First-principles data

hybrid DFT (HSE06) predicts that NiSi2 in Fm-3m (+4.5% shear strain between [110] and [001]) has an average DOS within approximately ±0.2 eV of the Fermi level of 0.242 states/eV per atom, a mean Fermi velocity ⟨vF⟩ of 7.327 10⁵ m/s, an E(ε) − E(0) of 5.983 meV atom⁻¹ and a shear stress of 3.765 GPa. evGW0@PBEsol predicts that AsOF in #33 has a computed energy gap of 6.72 eV. DFT (PBEsol) predicts that Pt2Al3 in #164 has an e-ph resistivity at 300 K (I ∥ ab) of 5.253 micro-ohm cm, a phonon-limited resistivity along the c axis at 300 K of 9.347 micro-ohm cm, an electron-phonon mass enhancement parameter λ of 0.169 and an electronic mean free path at T = 300 K of 29.61 nm. LAK gives Ba3InO in #221 a computed energy gap of 0.00 eV. hybrid DFT (HSE06) predicts that CuAu-type NbIr has a lowest zone-center optical phonon frequency (negative if imaginary) of 149.8 1/cm. TASK predicts that Cd5HgSe4Te2 in P3m1 has an electron effective mass m* of 0.11 m0. DFT-LDA predicts that α-GeSe in Pnma (-0.5% uniaxial strain along [010]) has a lowest zone-center optical phonon frequency (negative if imaginary) of 32.77 1/cm. DFT (r2SCAN) gives ZrGaAl2 in #139 a ρ(300 K) of 11.8 micro-ohm cm.